{"compound": "Co8SnGe", "space_group": "C2/m", "method": "DFT-r2SCAN", "theoretical density [g/cm³]": 8.191, "mean nearest-neighbour (NN) spacing [Å]": 2.429, "lattice parameter a [Å]": 7.069, "unit-cell edge length b [Å]": 6.971, "unit-cell edge length c [Å]": 5.728, "lattice parameter β (conventional cell) [degrees]": 107.8}
{"compound": "AlCZr2", "space_group": "R-3m, #166", "method": "DFT-r2SCAN", "theoretical density [g/cm³]": 5.313, "mean nearest-neighbour (NN) spacing [Å]": 2.483, "lattice parameter a [Å]": 3.316, "unit-cell edge length c [Å]": 21.80, "avg. NN distance at the Al site (12 neighbors) [Å]": 3.179, "lab value": "AlCZr2 (P63/mmc): density 5.3 g/cm³ (theoretical density from lattice parameters)"}
{"compound": "Ca2Ge2NiRh", "space_group": "P-4m2, #115", "method": "DFT-r2SCAN", "theoretical density [g/cm³]": 5.444, "mean nearest-neighbour (NN) spacing [Å]": 2.654, "lattice parameter a [Å]": 4.169, "unit-cell edge length c [Å]": 6.791, "avg. NN distance at the Rh site (4 neighbors) [Å]": 2.469}
{"compound": "N6Ta3TiV2", "space_group": "R32, #155", "method": "DFT-r2SCAN", "theoretical density [g/cm³]": 11.00, "mean nearest-neighbour (NN) spacing [Å]": 2.125, "lattice parameter a [Å]": 5.025, "unit-cell edge length c [Å]": 16.08, "avg. NN distance at the V site (6 neighbors) [Å]": 2.111}
{"compound": "AIS", "space_group": "R3m, #160", "method": "DFT-PBEsol", "theoretical density [g/cm³]": 4.948, "mean nearest-neighbour (NN) spacing [Å]": 2.452, "lattice parameter a [Å]": 4.112, "unit-cell edge length c [Å]": 19.72, "avg. NN distance at the Ag site (4 neighbors) [Å]": 2.483, "lab value": "AgInS2 (chalcopyrite, I-42d): density 5 g/cm³ (low-temperature form)"}
{"compound": "C2SiZr", "space_group": "R3m, #160", "method": "DFT-r2SCAN", "theoretical density [g/cm³]": 4.455, "mean nearest-neighbour (NN) spacing [Å]": 1.974, "lattice parameter a [Å]": 3.309, "avg. NN distance at the Zr site (4 neighbors) [Å]": 2.153}
{"compound": "AlNiSc", "space_group": "P6_3/mmc, #194", "method": "DFT-r2SCAN", "theoretical density [g/cm³]": 4.560, "mean nearest-neighbour (NN) spacing [Å]": 2.606, "lattice parameter a [Å]": 4.268, "unit-cell edge length c [Å]": 6.029, "avg. NN distance at the Al site (10 neighbors) [Å]": 2.774}
{"compound": "Cu4Si", "space_group": "Cmmm, #65", "method": "DFT-r2SCAN", "theoretical density [g/cm³]": 7.306, "mean nearest-neighbour (NN) spacing [Å]": 2.346, "lattice parameter a [Å]": 3.893, "unit-cell edge length b [Å]": 8.403, "unit-cell edge length c [Å]": 3.922, "avg. NN distance at the Cu site (2 neighbors) [Å]": 2.347, "lab value": "Cu4Si (phase not stated): density 7.53 g/cm³"}